DFT results

α-Al2O3 (R-3c), Ge on Al's site next to Zn on Al's site, in its lowest form at each charge
functional: r2SCAN
remark: the pair may not be bound; not checked against measurements
lowest principal value of the force dipole tensor at defect charge q = -2, Fermi level at the top of the valence band (positive when it dilates the crystal): 11.1 eV
median eigenvalue of Pij for q = -2 and EF = Ev (positive = lattice expansion): 37.0 eV
P_max(q = -2, EF = E_VBM), largest eigenvalue of the elastic dipole tensor (positive = expansion): 41.3 eV

GaN, hydrogen-iron pair (H_i–Fe_Ga), ground-state configuration in each charge state
functional: r2SCAN
remark: not checked against measurements
lowest eigenvalue of the elastic dipole tensor in charge state 0 (positive for lattice expansion): 6.9 eV
median of the three elastic dipole tensor eigenvalues for the defect with charge 0 (positive when the crystal tends to expand): 7.3 eV
maximum eigenvalue of the elastic dipole tensor Pij for q = 0 (positive = expansive): 12.5 eV